DFT results

| Crystal | Symmetry | System | Method | Remark | Result |
|---|---|---|---|---|---|
| TiSi₂O₆ in the amorphous state | - | one triplet O2 molecule, at one cell's bottleneck, in a ring of 3 Ti, 3 Si and 6 O atoms, centred 2.09 Å from the nearest atom of the undisturbed glass, closest contact O to O 2.54 Å, at the transition state | r²SCAN+rVV10 | a learned potential made the glass; the search can miss sites where the gas takes an electron or reacts | Bader charge of the molecule -0.06 e; share of the free molecule's spin that stays on it 0.97; bond length in the molecule 1.225 Å; largest displacement of an atom of the glass 0.46 Å; strain energy of the glass 0.38 eV |
| wurtzite GaN | P6₃mc | B at the Ga position next to a F interstitial defect (B(Ga)–Fᵢ), charge -1, C3v symmetry, local vibrational mode: the highest of 7, shared by the defect's B and F | r2SCAN meta-GGA | - | harmonic wavenumber 1161 cm-1; harmonic wavenumber (¹⁰B in place of ¹¹B at the defect's B) 1198 cm-1; harmonic wavenumber (¹⁵N in place of ¹⁴N at an N 2.16 Å from the defect's F) 1160 cm-1 |
| amorphous In-Ga-O with In:Ga = 1:1 | - | Ga atom (bonded to 4 O; to 5 O without the defect; 2.36 Å from the defect) at an O vacancy with one H 3.0 Å away (charge +1; as H on metal; the missing O was bonded to 2 In and 2 Ga; the metals nearest to the vacant site are In at 2.2 Å, Ga at 2.4 Å, Ga at 2.4 Å, In at 2.8 Å and Ga at 3.4 Å) | LAK on r²SCAN geometries | such values missed their lab check; a learned potential made the glass | quadrupole coupling C_Q of ⁷¹Ga -17.7 MHz |
| GeS₂ in the amorphous state | - | one Kr atom, lowest-energy site in one cell, centered 3.81 Å from the nearest atom of the pristine glass, shortest contact Kr–S 3.82 Å | r²SCAN on r²SCAN+rVV10 geometries | not checked against measurements; a learned potential made the glass | solution energy (from the free gas, negative if bound) -0.09 eV |
| (CH₃)₃CNH₂* dissociation to CH₃C(CH₂)(CH₃)NH₂* + H* on Cl/Mo(110) with 8.0 Cl atoms/nm² | - | simulation cell of 1.12 nm² in the surface plane | harmonic transition-state theory on optB88-vdW//rev-vdW-DF2 | the same calculation in rev-vdW-DF2 missed its lab check on clean surfaces' barriers; the barrier may be too high, as the path starts above the reactants' lowest state; may be too fast, as any rise to the separated fragments isn't counted | log10 of the reaction probability per collision from the gas (300 °C, if the layer doesn't block it) -14.3 |
| the reaction SiBrI* → SiBr* + I* on Si/Ti-terminated C54-TiSi2(131) (axes a < b < c) | - | - | rev-vdW-DF2 | the saddle has no imaginary mode on a rigid slab; further bonds break past the saddle | Si-I distance in the transition state (breaking bond) 3.72 Å; net Bader charge on the adsorbate in the transition state -0.92 e |
| a single Fe adatom on bare ZrN(100) | - | - | r²SCAN+rVV10 | the program warned about an electronic state | distance to the nearest Zr atom (at the easiest hop's saddle) 2.81 Å; height above the clean surface's outermost atom (at the easiest hop's saddle) 2.24 Å; Bader charge (at the easiest hop's saddle) -0.36 e; magnitude of its Hirshfeld spin moment (at the easiest hop's saddle) 3.40 μB |
| Pca2₁ HfO₂ with Si on 6.25% and Sn on 6.25% of the cation sites | - | 0 GPa, Hf₂₈Si₂Sn₂O₆₄ quasirandom supercell, single configuration | r2SCAN meta-GGA | the polar phase is strongly distorted | mean static permittivity (at fixed strain) 26.3; static permittivity along the long axis a (at fixed strain) 17.2; static permittivity along b (at fixed strain) 26.7; static permittivity along the polar axis c (at fixed strain) 34.8 |
| amorphous In-Ga-Zn oxide (In:Ga:Zn = 2:3:1) | - | Ga atom (bonded to 5 O; 3.78 Å from the defect) at an O vacancy with one H 3.0 Å away (charge -1; as H on metal; the missing O was bonded to 2 Ga and 1 Zn; the metals nearest to the vacant site are Zn at 1.8 Å, In at 2.0 Å, In at 2.5 Å, Ga at 3.3 Å and Ga at 3.5 Å) | LAK on r²SCAN geometries | such values missed their lab check; a learned potential made the glass; metals trap two of the electrons, and in HSE06 such forms are almost never as stable as charge +1; includes a lasting rearrangement of the glass | quadrupole coupling C_Q of ⁷¹Ga -15.5 MHz |
| Zr | P6₃/mmc | substitutional Re dopant (Re(Zr)) | PBEsol on r²SCAN geometries | not checked against measurements | solution energy (against bulk Re) 0.86 eV |
| α-cristobalite SiO2(101) with 4.9 single silanols per nm² | - | reaction O-WF5* + H2S → O-WF4(SH)* + HF (co-reactant's ligand exchange; following O-H* + WF6 → O-WF5* + HF; the grafted W is bonded to one O of the surface), 1.63 nm² cell | transition-state theory on r²SCAN+rVV10 | this method missed its lab check on barriers; a higher saddle may lie on the way; the products lie above the transition state | log10 of the rate constant of crossing the barrier in s⁻¹ (from the adsorbed state, 300 °C) 1.3; log10 of the rate constant of crossing the barrier in s⁻¹ (from the adsorbed state, 400 °C) 2.4 |
| C | Fd-3m | Pd on C's site, in its lowest form at each charge | HSE06 hybrid DFT | the spin is unsure | relaxation volume (charge 0) 12.6 Å³; slope of the formation energy with tensile biaxial strain in the (001) plane (charge 0) -650 meV/%; slope of the formation energy with tensile strain under uniaxial stress along [110] (charge 0, minimum over orientations) -373 meV/%; slope of the formation energy with tensile strain under uniaxial stress along [110] (charge 0, maximum over orientations) -271 meV/% |